First-principles data

With DD-r2SCANH, we obtain for MgVO3 (Cmcm, No. 63) a theoretical electronic gap between occupied and empty levels of 5.560 eV and a maximum local spin moment of 0.814 μB. With HSE06, we obtain for the neutral germanium vacancy (next to 1 Ge, 2 Si and 1 Sn) in Sn5Ge3Si4 (P1, No. 1) (24 atoms per supercell) a theoretical electronic gap between occupied and empty levels of 0.000 eV. Calculations on the neutral silicon vacancy (site 2 of 3) in Sn3Ge2Si3 (P3m1, No. 156) (32 atoms per supercell) with LDA yield a theoretical electronic gap between occupied and empty levels of 0.000 eV. With HSE06+D3(BJ), we obtain for substitutional gallium on the tin site (site 1 of 2) in Sn2PtS3Se3 (P3m1, No. 156) (with 12.5% gallium) a theoretical electronic gap between occupied and empty levels of 0.000 eV.